Simulation summary

[r²SCAN+U] Np2KCsO7 (space group P4/mmm): shortest Np–O distance = 1.85 angstrom, shortest K–O distance = 2.91 angstrom, shortest Cs–O distance = 3.32 angstrom
[r²SCAN] CoTi2 (space group Cmcm): shortest Ti–Co distance = 2.33 angstrom
[r²SCAN] Nb2RhAu2 (space group Immm): minimum Nb–Nb interatomic distance = 2.71 angstrom, shortest Nb–Rh distance = 2.82 angstrom, shortest Rh–Au distance = 2.84 angstrom
[r²SCAN] GaRh2Y5 (space group I4/mcm): shortest Y–Rh distance = 2.87 angstrom, shortest Y–Ga distance = 3.22 angstrom
[r²SCAN] ZnFeY3 (space group C2/m): minimum Fe–Fe interatomic distance = 2.38 angstrom, minimum Zn–Zn interatomic distance = 2.82 angstrom, shortest Y–Fe distance = 2.86 angstrom, shortest Y–Zn distance = 3.00 angstrom
[r²SCAN] Zn3Au2Ca2 (space group C2/m): shortest Au–Zn distance = 2.69 angstrom, minimum Zn–Zn interatomic distance = 2.71 angstrom, shortest Ca–Au distance = 2.99 angstrom
[r²SCAN] Ba3Mg3In8 (space group Immm): minimum In–In interatomic distance = 2.99 angstrom, shortest Mg–In distance = 3.02 angstrom, shortest Ba–In distance = 3.58 angstrom
[r²SCAN] Ga3ZnLa3Ge2 (space group P-62m): shortest Zn–Ga distance = 2.78 angstrom, shortest Ga–Ge distance = 2.91 angstrom, shortest La–Zn distance = 2.97 angstrom
[r²SCAN+U] AlNiMg14O16 (space group P4/mmm): shortest Al–O distance = 1.93 angstrom, shortest Mg–O distance = 1.95 angstrom, shortest Ni–O distance = 2.08 angstrom
[r²SCAN] Ni5Co2La4 (space group P2/m): minimum Co–Co interatomic distance = 2.21 angstrom, shortest Co–Ni distance = 2.43 angstrom, minimum Ni–Ni interatomic distance = 2.46 angstrom, shortest La–Ni distance = 2.81 angstrom
[r²SCAN] GaCuPtBa (space group R3m): shortest Pt–Ga distance = 2.54 angstrom, shortest Cu–Ga distance = 2.57 angstrom, shortest Ba–Cu distance = 3.13 angstrom
[r²SCAN+U+rVV10] Fe2AgCl8 (space group C2/m): shortest Fe–Cl distance = 2.15 angstrom, shortest Ag–Cl distance = 2.43 angstrom
[r²SCAN] Yb3Ge8 (space group P-1): minimum Ge–Ge interatomic distance = 2.47 angstrom, shortest Yb–Ge distance = 2.88 angstrom
[r²SCAN] ordered Hf0.5Zr0.5Ni5 (space group Pmmm): minimum Ni–Ni interatomic distance = 2.34 angstrom, shortest Hf–Ni distance = 2.70 angstrom, shortest Zr–Ni distance = 2.71 angstrom
[r²SCAN] Ba2Ge3 (space group Imm2): minimum Ge–Ge interatomic distance = 2.45 angstrom, shortest Ba–Ge distance = 3.42 angstrom
[r²SCAN] Mg2La13 (space group P-1): shortest La–Mg distance = 3.38 angstrom, minimum La–La interatomic distance = 3.50 angstrom